- amorphous oxide of In and Ga in the atomic ratio 1:2, O atom (bonded to 1 In and 2 Ga at 1.83 to 2.09 Å), defect-free, quenched sample 4: LAK on r²SCAN geometries (remark: such values missed their lab check; a learned potential made the glass) ¹⁷O QCC (C_Q) 4.58 MHz
- amorphous oxide of Ga and Zn in the atomic ratio 2:1, O atom (bonded to 1 Ga and 2 Zn; 3.06 Å from the defect) at an O vacancy holding one H (charge -1; as H on metal; the missing O was bonded to 3 Ga; nearest metals Ga at 1.5 Å, Ga at 2.0 Å, Zn at 2.7 Å, Ga at 2.8 Å and Zn at 3.4 Å): DFT (r2SCAN) (remark: such values missed their lab check; a learned potential made the glass; metals trap two of the electrons) ¹⁷O QCC (C_Q) 4.53 MHz, electric field gradient asymmetry parameter 0.18
- a-InGaZnO (In:Ga:Zn = 2:1:3), O atom (bonded to 2 In and 2 Zn; 3.80 Å from the defect) at an O vacancy (charge +2; the missing O was bonded to 2 In and 2 Zn; nearest metals Zn at 2.1 Å, In at 2.3 Å, In at 2.3 Å, Zn at 2.4 Å and Zn at 3.5 Å): DFT (r2SCAN) (remark: such values missed their lab check; a learned potential made the glass) ¹⁷O QCC (C_Q) -3.89 MHz, electric field gradient asymmetry parameter 0.04
- amorphous oxide of Ga and Zn in the atomic ratio 5:1, O atom (bonded to 2 Ga and 1 Zn; 2.61 Å from the defect) at interstitial H (charge -1; as H on metal; nearest metals Ga at 1.5 Å, Zn at 2.1 Å, Ga at 2.5 Å, Ga at 2.8 Å and Ga at 2.9 Å): DFT (r2SCAN) (remark: such values missed their lab check; a learned potential made the glass; usually not the lowest form at this charge) ¹⁷O QCC (C_Q) 5.90 MHz, electric field gradient asymmetry parameter 0.38
- amorphous oxide of In and Ga in the atomic ratio 1:5, O atom (bonded to 3 In and 1 Ga at 2.01 to 2.27 Å), defect-free, quenched sample 8: r²SCAN with semicore states (remark: such values missed their lab check; a learned potential made the glass) ¹⁷O QCC (C_Q) 2.82 MHz
- a-InGaZnO (In:Ga:Zn = 3:2:1), O atom (bonded to 1 In and 2 Ga; 2.44 Å from the defect) at an O vacancy (charge +2; the missing O was bonded to 1 In, 2 Ga and 1 Zn; nearest metals In at 2.3 Å, Zn at 2.4 Å, Ga at 2.6 Å, Ga at 2.7 Å and Ga at 3.1 Å): DFT (r2SCAN) (remark: such values missed their lab check; a learned potential made the glass) ¹⁷O QCC (C_Q) 4.86 MHz, electric field gradient asymmetry parameter 0.34
- amorphous oxide of In and Ga in the atomic ratio 2:1, O atom (bonded to 3 In; 3.14 Å from the defect) at an O vacancy (charge 0; the missing O was bonded to 2 In and 1 Ga; nearest metals In at 1.9 Å, In at 2.1 Å, Ga at 2.2 Å, In at 3.6 Å and In at 3.6 Å): LAK on r²SCAN geometries (remark: such values missed their lab check; a learned potential made the glass; it may ionize in a larger cell) ¹⁷O QCC (C_Q) 5.53 MHz
- amorphous form of Ga$_{2}$O$_{3}$, O atom (bonded to 3 Ga; 2.81 Å from the defect) at an O vacancy holding one H (charge +1; as H on metal; the missing O was bonded to 3 Ga; nearest metals Ga at 1.9 Å, Ga at 1.9 Å, Ga at 2.2 Å, Ga at 3.2 Å and Ga at 3.4 Å): LAK on r²SCAN geometries (remark: such values missed their lab check; a learned potential made the glass) ¹⁷O QCC (C_Q) 4.80 MHz
- amorphous In-Ga oxide (In:Ga = 1:1), O atom (neighbours Ga at 1.89 Å (which has 4 O), Ga at 1.92 Å (4 O), Ga at 1.97 Å (5 O); 2.43 Å from the defect) at an O vacancy holding one H (charge +1; as H on metal; the missing O was bonded to 3 Ga; nearest metals Ga at 1.7 Å, Ga at 2.0 Å, Ga at 2.3 Å, Ga at 3.3 Å and In at 3.5 Å): LAK on r²SCAN geometries (remark: such values missed their lab check; a learned potential made the glass) ¹⁷O QCC (C_Q) 4.48 MHz, electric field gradient asymmetry parameter 0.49
- amorphous oxide of In and Zn in the atomic ratio 1:5, O atom (bonded to 4 Zn; 3.81 Å from the defect) at interstitial H (charge +1; as a hydroxyl; nearest metals Zn at 2.4 Å, Zn at 2.5 Å, Zn at 2.5 Å, Zn at 2.6 Å and In at 2.7 Å): DFT (r2SCAN) (remark: such values missed their lab check; a learned potential made the glass) ¹⁷O QCC (C_Q) 2.79 MHz, electric field gradient asymmetry parameter 0.38
- amorphous InGaZnO4 (cooled at 3 K/ps), O atom (of a hydroxyl; neighbours Zn at 2.00 Å (which has 3 O), In at 2.08 Å (6 O); H at 0.967 Å; 0.97 Å from the defect) at interstitial H (charge -1; as a hydroxyl; nearest metals Zn at 2.5 Å, In at 2.5 Å, Zn at 2.5 Å, In at 2.6 Å and Zn at 2.6 Å): HSE06 on r²SCAN geometries (remark: such values missed their lab check; a learned potential made the glass; it may ionize in a larger cell; metals trap two of the electrons, and in HSE06 such forms are almost never as stable as charge +1; includes a lasting rearrangement of the glass; the sign means little, as η is near 1) ¹⁷O QCC (C_Q) 6.67 MHz, electric field gradient asymmetry parameter 0.93
- a-InGaZnO (In:Ga:Zn = 1:1:2), O atom (bonded to 2 In and 2 Zn; 3.05 Å from the defect) at an O vacancy holding one H (charge -1; as H on metal; the missing O was bonded to 1 In, 1 Ga and 2 Zn; nearest metals In at 1.7 Å, Zn at 2.1 Å, Zn at 2.2 Å, Ga at 2.6 Å and Ga at 3.5 Å): LAK on r²SCAN geometries (remark: such values missed their lab check; a learned potential made the glass; metals trap two of the electrons, and in HSE06 such forms are almost never as stable as charge +1) ¹⁷O QCC (C_Q) 1.58 MHz
- a-InGaZnO (In:Ga:Zn = 1:2:1), O atom (bonded to 1 In and 2 Ga; 3.29 Å from the defect) at interstitial H (charge +1; as a hydroxyl; nearest metals Ga at 2.5 Å, Zn at 2.5 Å, Zn at 2.6 Å, In at 2.8 Å and Ga at 3.0 Å): HSE06 on r²SCAN geometries (remark: such values missed their lab check; a learned potential made the glass) ¹⁷O QCC (C_Q) 5.59 MHz
- amorphous In-Ga-Zn oxide (In:Ga:Zn = 3:1:1), O atom (bonded to 4 In at 2.15 to 2.34 Å), defect-free, quenched sample 6: r²SCAN with semicore states (remark: such values missed their lab check; a learned potential made the glass) ¹⁷O QCC (C_Q) 3.79 MHz
- amorphous In-Ga-Zn oxide (In:Ga:Zn = 1:4:1), O atom (bonded to 2 In, 1 Ga and 1 Zn; 2.88 Å from the defect) at an O vacancy holding one H (charge -1; as H on metal; the missing O was bonded to 2 Ga and 1 Zn; nearest metals Ga at 1.5 Å, Ga at 1.5 Å, Zn at 2.1 Å, Zn at 3.5 Å and Zn at 3.6 Å): HSE06 on r²SCAN geometries (remark: such values missed their lab check; a learned potential made the glass; metals trap two of the electrons, and in HSE06 such forms are almost never as stable as charge +1) ¹⁷O QCC (C_Q) 2.13 MHz
- a-InGaZnO (In:Ga:Zn = 1:3:2), O atom (bonded to 2 Ga and 2 Zn; 3.32 Å from the defect) at an O vacancy (charge +2; the missing O was bonded to 1 In, 1 Ga and 2 Zn; nearest metals Ga at 2.0 Å, Zn at 2.1 Å, Zn at 2.5 Å, In at 2.7 Å and Ga at 3.5 Å): HSE06 on r²SCAN geometries (remark: such values missed their lab check; a learned potential made the glass; includes a lasting rearrangement of the glass) ¹⁷O QCC (C_Q) 2.42 MHz
- amorphous oxide of Ga and Zn in the atomic ratio 1:1, O atom (bonded to 2 Ga and 2 Zn at 1.84 to 2.22 Å), defect-free, quenched sample 7: r²SCAN with semicore states (remark: such values missed their lab check; a learned potential made the glass) ¹⁷O QCC (C_Q) -4.10 MHz
- amorphous oxide of Ga and Zn in the atomic ratio 1:2, O atom (bonded to 2 Ga and 2 Zn; 3.23 Å from the defect) at interstitial H (charge -1; as a hydroxyl; nearest metals Zn at 2.4 Å, Zn at 2.4 Å, Zn at 2.4 Å, Zn at 2.7 Å and Ga at 2.9 Å): LAK on r²SCAN geometries (remark: such values missed their lab check; a learned potential made the glass; it may ionize in a larger cell; metals trap two of the electrons, and in HSE06 such forms are almost never as stable as charge +1; includes a lasting rearrangement of the glass; the sign means little, as η is near 1) ¹⁷O QCC (C_Q) -1.97 MHz
- amorphous In-Ga-Zn oxide (In:Ga:Zn = 4:1:1), O atom (bonded to 1 In, 1 Ga and 1 Zn; to 1 In, 1 Ga and 2 Zn without the defect; 3.19 Å from the defect) at an O vacancy (charge +2; the missing O was bonded to 2 In and 1 Ga; nearest metals Ga at 2.2 Å, In at 2.3 Å, In at 2.4 Å, Zn at 3.0 Å and In at 3.0 Å): HSE06 on r²SCAN geometries (remark: such values missed their lab check; a learned potential made the glass; includes a lasting rearrangement of the glass) ¹⁷O QCC (C_Q) 4.80 MHz
- amorphous oxide of In and Zn in the atomic ratio 1:2, O atom (bonded to 1 In and 3 Zn; 3.92 Å from the defect) at interstitial H (charge -1; as a hydroxyl; nearest metals Zn at 2.3 Å, In at 2.4 Å, Zn at 2.5 Å, Zn at 2.6 Å and In at 3.1 Å): HSE06 on r²SCAN geometries (remark: such values missed their lab check; a learned potential made the glass; it may ionize in a larger cell; metals trap two of the electrons, and in HSE06 such forms are almost never as stable as charge +1; includes a lasting rearrangement of the glass; the sign means little, as η is near 1) ¹⁷O QCC (C_Q) -3.24 MHz
- a-InGaZnO (In:Ga:Zn = 2:3:1), O atom (bonded to 4 Ga; 2.62 Å from the defect) at an O vacancy holding two H (charge +2; as one H on metal and a hydroxyl; the missing O was bonded to 1 In, 2 Ga and 1 Zn; nearest metals Ga at 1.8 Å, Ga at 2.3 Å, In at 2.4 Å, Zn at 2.8 Å and Ga at 3.4 Å): DFT (r2SCAN) (remark: such values missed their lab check; a learned potential made the glass; the sign means little, as η is near 1) ¹⁷O QCC (C_Q) -3.56 MHz, electric field gradient asymmetry parameter 0.99
- amorphous oxide of Ga and Zn in the atomic ratio 1:5, O atom (bonded to 4 Zn at 1.93 to 2.08 Å), defect-free, quenched sample 3: LAK on r²SCAN geometries (remark: such values missed their lab check; a learned potential made the glass) ¹⁷O QCC (C_Q) 2.00 MHz
- a-InGaZnO (In:Ga:Zn = 10:1:1), O atom (bonded to 2 In and 1 Ga; 2.68 Å from the defect) at interstitial H (charge +1; as a hydroxyl; nearest metals In at 2.7 Å, In at 2.7 Å, In at 2.9 Å, Zn at 3.1 Å and In at 3.1 Å): DFT (r2SCAN) (remark: such values missed their lab check; a learned potential made the glass) ¹⁷O QCC (C_Q) -4.09 MHz, electric field gradient asymmetry parameter 0.47
- amorphous In-Ga oxide (In:Ga = 3:1), O atom (bonded to 1 In and 2 Ga; 2.67 Å from the defect) at an O vacancy holding one H (charge +1; as H on metal; the missing O was bonded to 3 In and 1 Ga; nearest metals In at 2.0 Å, In at 2.1 Å, Ga at 2.1 Å, In at 2.7 Å and Ga at 3.7 Å): DFT (r2SCAN) (remark: such values missed their lab check; a learned potential made the glass) ¹⁷O QCC (C_Q) 5.27 MHz, electric field gradient asymmetry parameter 0.61